compound; space group; case; functional; me* [m0]
Mg3CdHg2S6 (magnesium cadmium mercury sulfide); C2/m, no. 12; -; DFT (PBEsol); 0.26
GeMg2P4Pb; I-4, no. 82; -; r2SCAN meta-GGA; 0.40
SrCaSeTe; R3m; -; v2-sregTM; 0.39
AgCuIn2S4 (silver copper indium sulfide); I-42m, no. 121; -; r2SCAN meta-GGA; 0.08
CsLiSnS2 (cesium lithium tin sulfide); C2/m, no. 12; -; N12; 0.48
ZnCdSb4 (zinc cadmium antimonide); Pc, no. 7; -; DFT (PBEsol); 0.10
Cu2AlGaO4 (copper aluminum gallium oxide); P-6m2, no. 187; 2 + 2 superlattice; DFT (PBEsol); 0.65
scandium oxysulfide; P-3m1, no. 164; -; r2SCAN meta-GGA; 0.80